Computed values

When C on O's site next to C on Si's site in alpha-quartz SiO2 (P3221) (charge -1, spin 1/2, about C1 symmetry, nucleus: O with 2 Si at 1.58 to 1.65 Å, 2.66 Å from the atom with the most spin) is calculated with PBEsol on HSE06 geometries (remark: this charge is never the stable one), the ¹⁷O Fermi contact term is -11.1 MHz, the ¹⁷O anisotropic HFCC A_aniso (A∥ = A_iso + 2A_aniso) is -3.07 MHz, the C_Q(¹⁷O) is -5.56 MHz and the ∫(ρ↑ − ρ↓) dV over the atom's Voronoi cell is 0.020 electrons.
When substitutional B on the Hf site (BHf) in monoclinic hafnium dioxide (charge +1, spin 1, about C1 symmetry, nucleus: O with 3 Hf at 2.07 to 2.12 Å, 2.85 Å from the atom with the most spin) is calculated with r2SCAN on HSE06 geometries (remark: a lower, rearranged state exists; in a test radical the isotropic part was over 25% off the all-electron value), the ¹⁷O Fermi contact term is -8.05 MHz and the ¹⁷O anisotropic HFCC A_aniso (A∥ = A_iso + 2A_aniso) is -5.51 MHz.